Simulation summary

Crystal & Symmetry & Method & Magnetic moment [μB per atom] \\
\hline
chalcopyrite LiInTe2 & I-42d & r2SCAN+rVV10 & 0.0 \\
Ge2B2O7 & C2/m & r²SCAN & 0.0 \\